Calculated properties

Task: estimate the PBEsol result for PdAuSn8 (C222) (-1.5% biaxial strain in the (001) plane).
Answer: longest Sn bond length in the first coordination shell 3.020 angstrom and strain perpendicular to the (001) plane 1.319 %

Task: estimate the PBEsol result for orthorhombic Ti₂ZrSnO₈ (Pmm2, no. 25) (at 6 GPa).
Answer: longest Sn bond length in the first coordination shell 2.003 angstrom and (V − V0)/V0 -3.199 %

Task: estimate the LDA result for Ag5NiSn2 (Pmm2) (at 3 GPa).
Answer: longest Sn bond length in the first coordination shell 2.982 angstrom and (V − V0)/V0 -2.283 %

Task: estimate the PBE result for orthorhombic SnCuNi₂ (Amm2, no. 38).
Answer: longest Sn bond length in the first coordination shell 2.735 angstrom

Task: estimate the PBEsol result for monoclinic SnSi₂ (C2/m, no. 12) (+1% uniaxial strain along [001]).
Answer: longest Sn bond length in the first coordination shell 2.764 angstrom and mean strain normal to the load axis -0.282 %

Task: estimate the PBEsol result for monoclinic Sn₃Ge₃N₈ (Pm, no. 6) (-0.75% biaxial strain in the (001) plane).
Answer: longest Sn bond length in the first coordination shell 2.105 angstrom and strain perpendicular to the (001) plane 0.562 %

Task: estimate the PBEsol result for orthorhombic SiSn (Fmmm, no. 69) (-2.4% biaxial strain in the (010) plane).
Answer: longest Sn bond length in the first coordination shell 2.732 angstrom and strain perpendicular to the (010) plane 2.170 %

Q: What does PBEsol give for orthorhombic TiSnBa₂O₆ (Amm2, no. 38) (+0.5% uniaxial strain along [001])?
A: The longest Sn bond length in the first coordination shell is 2.079 angstrom and the mean strain normal to the load axis is -0.091 %.

Q: What does PBE give for monoclinic Sn₂NiCu₃Ag₂ (Pm, no. 6) (-1.5% biaxial strain in the (100) plane)?
A: The longest Sn bond length in the first coordination shell is 3.165 angstrom and the strain perpendicular to the (100) plane is 2.309 %.

Task: estimate the PBE result for monoclinic SnSi₃O₈ (C2/m, no. 12) (+1% uniaxial strain along [010]).
Answer: longest Sn bond length in the first coordination shell 2.062 angstrom and mean strain normal to the load axis -0.337 %

Task: estimate the r2SCAN result for orthorhombic SnSi₁₁ (C222, no. 21) (at 6 GPa).
Answer: longest Sn bond length in the first coordination shell 2.770 angstrom and (V − V0)/V0 -5.185 %

Task: estimate the PBEsol result for monoclinic Sn₃GeSi₂N₈ (Pm, no. 6) (+2% biaxial strain in the (001) plane).
Answer: longest Sn bond length in the first coordination shell 2.094 angstrom and strain perpendicular to the (001) plane -1.771 %

Task: estimate the PBE result for orthorhombic SnTiS₄ (Imma, no. 74) (-3% biaxial strain in the (001) plane).
Answer: longest Sn bond length in the first coordination shell 2.657 angstrom and strain perpendicular to the (001) plane 2.624 %

Task: estimate the PBEsol result for orthorhombic TaSiCSn (Pmm2, no. 25) (-0.8% biaxial strain in the (001) plane).
Answer: longest Sn bond length in the first coordination shell 2.162 angstrom and strain perpendicular to the (001) plane 0.422 %

Q: What does r2SCAN give for orthorhombic Sn₂S₃Se (Imm2, no. 44)?
A: The longest Sn bond length in the first coordination shell is 2.700 angstrom.

Task: estimate the r2SCAN result for monoclinic Sn₃Si₂ (Cm, no. 8) (-3% biaxial strain in the (001) plane).
Answer: longest Sn bond length in the first coordination shell 2.826 angstrom and strain perpendicular to the (001) plane 2.100 %

Q: What does PBE give for monoclinic SnSi₄ (Cm, no. 8) (+1% biaxial strain in the (010) plane)?
A: The longest Sn bond length in the first coordination shell is 2.639 angstrom and the strain perpendicular to the (010) plane is -0.461 %.

Task: estimate the r²SCAN+D3(BJ) result for orthorhombic ZnSn₂O₃ (Cmm2, no. 35).
Answer: longest Sn bond length in the first coordination shell 2.222 angstrom

Q: What does r2SCAN give for monoclinic Si₄GeSn₃ (P2, no. 3) (-3% biaxial strain in the (001) plane)?
A: The longest Sn bond length in the first coordination shell is 2.701 angstrom and the strain perpendicular to the (001) plane is 2.448 %.

Q: What does PBE give for monoclinic Si₄Ge₃Sn (Pm, no. 6) (+0.75% biaxial strain in the (100) plane)?
A: The longest Sn bond length in the first coordination shell is 2.647 angstrom and the strain perpendicular to the (100) plane is -0.207 %.

Task: estimate the PBEsol result for monoclinic Sn₂Cu₃Ag₃ (Pm, no. 6) (+1.5% biaxial strain in the (001) plane).
Answer: longest Sn bond length in the first coordination shell 3.032 angstrom and strain perpendicular to the (001) plane -1.299 %

Task: estimate the PBE+D3(BJ) result for monoclinic Sn₄S₃Se₅ (Cm, no. 8) (-1% biaxial strain in the (100) plane).
Answer: longest Sn bond length in the first coordination shell 2.714 angstrom and strain perpendicular to the (100) plane 0.979 %

Task: estimate the rev-vdW-DF2 result for monoclinic Zn₂SnMgO₄ (Cm, no. 8) (+1.5% uniaxial strain along [001]).
Answer: longest Sn bond length in the first coordination shell 2.323 angstrom and mean strain normal to the load axis -0.431 %

Task: estimate the r2SCAN result for SnGe3Si2N8 (Pm) (+2.4% biaxial strain in the (001) plane).
Answer: longest Sn bond length in the first coordination shell 2.005 angstrom and strain perpendicular to the (001) plane -1.845 %